{"compound": "LiSrGaP₂", "space_group": "I4̄m2, no. 119", "method": "PET-OMat-S (machine-learned potential)", "incompressibility [GPa]": 53}
{"compound": "InScO₃", "space_group": "R3̄, no. 148", "method": "MACE-MPA-0 (machine-learned potential)", "incompressibility [GPa]": 162}